DFT results

| crystal | symmetry | case | theory | remark | result |
|---|---|---|---|---|---|
| Ni(NO3)3 | Ima2, no. 46 | - | r2SCAN+U | - | Ni phonon band center 236 cm⁻¹; N phonon band center 879 cm⁻¹; O phonon band center 477 cm⁻¹ |
| Pb3O4 | P42/mbc | at 300 K | r2SCAN | - | intragranular κ_lat along the a axis (grain size 100 nm) 1.0 W/mK; lattice contribution to the thermal conductivity along b within one grain of size 100 nm 1.0 W/mK; lattice contribution to the thermal conductivity along c within one grain of size 100 nm 1.9 W/mK |
| NaSb3F10 | P63 | - | HSE06 | - | optical dielectric constant 2.46; index of refraction 1.57; birefringence Δn 0.090; optical reflectivity at photon energies below E_g 0.049; electronic part of the polarisability (α_el) 17.5 Å³ per formula unit |
| CaGeSe2 | Pm, no. 6 | - | r2SCAN+rVV10 and r2SCAN | signs depend on the cell's orientation | piezoelectric strain tensor component d31 0.8 pC/N; piezoelectric strain tensor component d32 3.5 pC/N; piezoelectric strain tensor component d33 2.1 pC/N; piezoelectric strain tensor component d35 2.2 pC/N |